First-principles data

Within HSE06-D3(BJ)//r2SCAN+rVV10, the reaction O-H* + Hf(OiPr)4 → O-Hf(OiPr)3* + iPrOH (Hf(OiPr)4 = tetraisopropoxohafnium) on amorphous WO₃ with 4.1 OH/nm² (model of the native oxide on W) (slab cell with a surface area of 1.46 nm²) (remark: not checked against measurements; one patch of a glass that a learned potential made; other bonds change too) is found to have a reaction energy before product desorption, relative to the separated reactants of -2.96 eV, an overall energy change of reaction from isolated reactants to isolated products of -1.69 eV and a desorption energy of the gaseous by-product of 1.28 eV.